Crystal & System & Method & Antisite fraction at 1000 K (MLIP cluster expansion scaled to DFT) [%] & DFT-scaled ordering energy (ML potential cluster expansion) [meV per atom] \\
\hline
L21 Co₂NbAl & pair: Al Nb & PET-OMATPES scaled to r²SCAN, in a cluster expansion on structures that the potential relaxed and DFT didn't & 0.0 & 136 \\